Computed values

Within DD-r²SCAN, a vacancy of O next to a vacancy of Zr in HfZrO4 [Pc] (on the O site with 1 Hf + 2 Zr neighbours at a mean 2.11 Å, net spin 1 μB at charge -1 and 0 μB at charge -2) (remark: one charge is never the lowest (negative U); such values missed their lab check) is found to have a Franck–Condon relaxation energy in charge state -1 after a vertical transition from charge state -2 of 1.33 eV, a S (q = -1, from the q = -2 geometry) of 40, an accepting-mode phonon energy ħΩ for charge state -1, along the -1/-2 configuration coordinate of 29 meV, a Franck–Condon relaxation energy in charge state -2 after a vertical transition from charge state -1 of 1.57 eV, a S (q = -2, from the q = -1 geometry) of 46 and an accepting-mode phonon energy ħΩ for charge state -2, along the -1/-2 configuration coordinate of 30 meV. Within HISS, Mg on Si's site next to P on C's site in 4H-SiC [P63mc] (on the quasi-cubic site of C and the quasi-cubic site of Si, net spin 3 μB at charge +2 and 2 μB at charge +1) (remark: the spin is unsure; such values missed their lab check) is found to have a Franck–Condon relaxation energy in charge state +2 after a vertical transition from charge state +1 of 0.45 eV, a S (q = +2, from the q = +1 geometry) of 7.1, an accepting-mode phonon energy ħΩ for charge state +2, along the +2/+1 configuration coordinate of 57 meV, a Franck–Condon relaxation energy in charge state +1 after a vertical transition from charge state +2 of 0.49 eV, a S (q = +1, from the q = +2 geometry) of 7.3 and an accepting-mode phonon energy ħΩ for charge state +1, along the +2/+1 configuration coordinate of 60 meV. A Ga–vacancy defect pair (Ga_Al–V_N) in wurtzite AlN (spin-polarized, total moment 1 μB at charge state +2 and 0 μB at charge state +1) was studied in hybrid DFT (HSE06) (remark: such values missed their lab check), where its Franck–Condon relaxation energy in charge state +2 after a vertical transition from charge state +1 equals 1.05 eV, its S (q = +2, from the q = +1 geometry) equals 34, its accepting-mode phonon energy ħΩ for charge state +2, along the +2/+1 configuration coordinate equals 27 meV, its Franck–Condon relaxation energy in charge state +1 after a vertical transition from charge state +2 equals 1.20 eV, its S (q = +1, from the q = +2 geometry) equals 32 and its accepting-mode phonon energy ħΩ for charge state +1, along the +2/+1 configuration coordinate equals 33 meV. Lu on Hf's site next to a vacancy of O in monoclinic HfO2 [P21/c] (on the O site with 3 Hf neighbours at a mean 2.08 Å, net spin 0 μB at charge -1 and 1 μB at charge -2) was studied in DFT (r2SCAN) (remark: the pair isn't bound at some charges; one charge would lose its carrier to a band; such values missed their lab check), where its Franck–Condon relaxation energy in charge state -1 after a vertical transition from charge state -2 equals 0.74 eV, its S (q = -1, from the q = -2 geometry) equals 18, its accepting-mode phonon energy ħΩ for charge state -1, along the -1/-2 configuration coordinate equals 32 meV and its accepting-mode phonon energy ħΩ for charge state -2, along the -1/-2 configuration coordinate equals 29 meV. Within DFT (r2SCAN), the Be–vacancy pair (Be_C–V_C) in diamond (C) (spin-polarized, total moment 2 μB at charge state -2 and 1 μB at charge state -3) (remark: an unsure charge correction; such values missed their lab check) is found to have a Franck–Condon relaxation energy in charge state -2 after a vertical transition from charge state -3 of 0.12 eV, a S (q = -2, from the q = -3 geometry) of 2.1, an accepting-mode phonon energy ħΩ for charge state -2, along the -2/-3 configuration coordinate of 57 meV, a Franck–Condon relaxation energy in charge state -3 after a vertical transition from charge state -2 of 0.12 eV, a S (q = -3, from the q = -2 geometry) of 2.2 and an accepting-mode phonon energy ħΩ for charge state -3, along the -2/-3 configuration coordinate of 54 meV. A F–vacancy defect pair (F_O–V_Ga) in monoclinic Ga2O3 (Ga site with 4 O neighbours at a mean 1.84 Å and O site with 3 Ga neighbours at a mean 1.91 Å, magnetic moment 3 μ_B at q = +1 and 2 μ_B at q = 0, metastable configuration at q = +1) was studied in HISS (remark: such values missed their lab check), where its Franck–Condon relaxation energy in charge state +1 after a vertical transition from charge state 0 equals 1.34 eV, its S (q = +1, from the q = 0 geometry) equals 37, its accepting-mode phonon energy ħΩ for charge state +1, along the +1/0 configuration coordinate equals 31 meV, its Franck–Condon relaxation energy in charge state 0 after a vertical transition from charge state +1 equals 1.65 eV, its S (q = 0, from the q = +1 geometry) equals 44 and its accepting-mode phonon energy ħΩ for charge state 0, along the +1/0 configuration coordinate equals 33 meV. Within hybrid DFT (HSE06), a Ru dopant on a Sn site (Ru_Sn) in rutile SnO2 [P42/mnm] (spin-polarized, total moment 3 μB at charge state +1 and 2 μB at charge state 0) (remark: such values missed their lab check) is found to have a Franck–Condon relaxation energy in charge state +1 after a vertical transition from charge state 0 of 0.68 eV, a S (q = +1, from the q = 0 geometry) of 13, an accepting-mode phonon energy ħΩ for charge state +1, along the +1/0 configuration coordinate of 40 meV, a Franck–Condon relaxation energy in charge state 0 after a vertical transition from charge state +1 of 0.69 eV, a S (q = 0, from the q = +1 geometry) of 14 and an accepting-mode phonon energy ħΩ for charge state 0, along the +1/0 configuration coordinate of 41 meV. An O vacancy (V_O) in theta-Al2O3 (O site type: 3 × Al at mean 1.79 Å, spin polarization 0 μB at q = 0 and 1 μB at q = -1) was studied in DD-r²SCAN (remark: such values missed their lab check), where its Franck–Condon relaxation energy in charge state 0 after a vertical transition from charge state -1 equals 1.33 eV, its S (q = 0, from the q = -1 geometry) equals 20, its accepting-mode phonon energy ħΩ for charge state 0, along the 0/-1 configuration coordinate equals 60 meV, its Franck–Condon relaxation energy in charge state -1 after a vertical transition from charge state 0 equals 1.28 eV, its S (q = -1, from the q = 0 geometry) equals 19 and its accepting-mode phonon energy ħΩ for charge state -1, along the 0/-1 configuration coordinate equals 61 meV. Within hybrid DFT (HSE06), a P interstitial (P_i) in cubic InP [F-43m] (spin-polarized, total moment 0 μB at charge state +1 and 1 μB at charge state 0) (remark: such values missed their lab check) is found to have a Franck–Condon relaxation energy in charge state +1 after a vertical transition from charge state 0 of 0.80 eV. C on O's site next to interstitial Li in α-quartz SiO2 [P3221] (net spin 1 μB at charge +2 and 2 μB at charge +1, in a metastable form at charge +1) was studied in hybrid DFT (HSE06) (remark: one charge is never the lowest (negative U); the pair isn't bound at some charges; such values missed their lab check), where its Franck–Condon relaxation energy in charge state +2 after a vertical transition from charge state +1 equals 2.01 eV. Within HISS, a Tc dopant on a Zr site (Tc_Zr) in m-ZrO2 (spin-polarized, total moment 1 μB at charge state -2 and 2 μB at charge state -3) (remark: the spin is unsure; a lower electronic state was found; one charge is never the lowest (negative U); such values missed their lab check) is found to have a Franck–Condon relaxation energy in charge state -2 after a vertical transition from charge state -3 of 2.11 eV and a Franck–Condon relaxation energy in charge state -3 after a vertical transition from charge state -2 of 1.57 eV. Within DD-r²SCAN, an O interstitial (O_i) in A-La2O3 (total magnetic moment 0 μB for q = +2 and 1 μB for q = +1, metastable configuration at q = +1) (remark: one charge is never the lowest (negative U); from an extrapolated curve; such values missed their lab check) is found to have a Franck–Condon relaxation energy in charge state +2 after a vertical transition from charge state +1 of 2.63 eV and a Franck–Condon relaxation energy in charge state +1 after a vertical transition from charge state +2 of 4.34 eV. Sb on Si's site in Si2N2O [Cmc21] (net spin 0 μB at charge -1 and 1 μB at charge -2) was studied in hybrid DFT (HSE06) (remark: one charge is never the lowest (negative U); the same atoms are lower as another defect; such values missed their lab check), where its Franck–Condon relaxation energy in charge state -1 after a vertical transition from charge state -2 equals 1.70 eV, its S (q = -1, from the q = -2 geometry) equals 57, its accepting-mode phonon energy ħΩ for charge state -1, along the -1/-2 configuration coordinate equals 26 meV, its Franck–Condon relaxation energy in charge state -2 after a vertical transition from charge state -1 equals 1.53 eV, its S (q = -2, from the q = -1 geometry) equals 37 and its accepting-mode phonon energy ħΩ for charge state -2, along the -1/-2 configuration coordinate equals 37 meV. A B–Fe defect pair (B_Ga–Fe_Ga) in wurtzite GaN (spin-polarized, total moment 4 μB at charge state +1 and 5 μB at charge state 0) was studied in HISS (remark: may be a broken-symmetry spin state; from an extrapolated curve; such values missed their lab check), where its Franck–Condon relaxation energy in charge state +1 after a vertical transition from charge state 0 equals 1.44 eV and its S (q = +1, from the q = 0 geometry) equals 36. A Rh dopant on a Ti site (Rh_Ti) in rutile TiO2 [P42/mnm] (spin-polarized, total moment 1 μB at charge state 0 and 0 μB at charge state -1) was studied in DFT (r2SCAN) (remark: depends on the cell's size; such values missed their lab check), where its Franck–Condon relaxation energy in charge state 0 after a vertical transition from charge state -1 equals 0.55 eV, its S (q = 0, from the q = -1 geometry) equals 8.8, its accepting-mode phonon energy ħΩ for charge state 0, along the 0/-1 configuration coordinate equals 49 meV, its Franck–Condon relaxation energy in charge state -1 after a vertical transition from charge state 0 equals 0.56 eV, its S (q = -1, from the q = 0 geometry) equals 8.7 and its accepting-mode phonon energy ħΩ for charge state -1, along the 0/-1 configuration coordinate equals 50 meV. Within DFT (r2SCAN), a Li–N defect pair (Li_Zn–N_O) in InGaZnO4 [P2/m] (no cation disorder, O site with first shell of 2 Ga + 2 Zn at mean distance 2.03 Å, net spin moment 1 μB in charge state +1 and 0 μB in charge state 0) (remark: one charge is never the lowest (negative U); the spin is unsure; from an extrapolated curve; such values missed their lab check) is found to have a Franck–Condon relaxation energy in charge state +1 after a vertical transition from charge state 0 of 0.95 eV and a S (q = +1, from the q = 0 geometry) of 26.